## C₇H₁₆F₃NO₃S (P1̄, no. 2), at 0.5 GPa
PBEsol+D3(BJ) results
calculated E_g: 6.28 eV